First-principles data

| compound | space group | functional | formation enthalpy [eV/atom] |
|---|---|---|---|
| dysprosium molybdenum oxide (Dy2Mo3O12) | P-421m, tetragonal | HSE | -2.57 |
| sodium strontium manganese nitride (Na3SrMnN3) | R-3, rhombohedral | r²SCAN | -0.37 |
| calcium bismuth oxide (Ca3Bi2O7) | Cmc21, orthorhombic | r²SCAN+rVV10 | -2.22 |
| Ag4Ta7AsF48 | P1, triclinic | r²SCAN+D4 | -2.95 |
| intermetallic Dy5Hg2Sn | I4/mcm, tetragonal | r²SCAN | -0.60 |
| BaCu2O2 | I41/amd | r²SCAN | -1.50 |
| strontium hafnium titanium oxide (Sr4Hf3TiO12) | Im-3m, cubic | r²SCAN+rVV10 | -3.62 |
| intermetallic YRhIn5 | P4/mmm, tetragonal | r²SCAN | -0.54 |
| sodium silver germanide (NaAgGe) | Imm2, orthorhombic | r²SCAN | -0.12 |
| strontium manganese fluoride (SrMn2F6) | Pnma, orthorhombic | r²SCAN+U+rVV10 | -3.37 |
| mercury cadmium iodide (Hg2CdI6) | C2/c, monoclinic | r²SCAN+rVV10 | -0.43 |
| Zr4AlC2 | Cmcm | GGA-PBEsol | -0.68 |